Simulation summary

Within PBE, Co₂RuAl (Fm3̄m, No. 225) is found to have a volume of 12.5 Å³/atom.